Calculated properties

[BLYP] ordered FeCoPd2As0.5P1.5 (Fmm2) (remark: doubtful: it includes the strain energy of another functional's geometry): energy of mixing from FeCoPd2P2 and FeCoPd2As2 in the P-4m2 structure = 14.63 meV/atom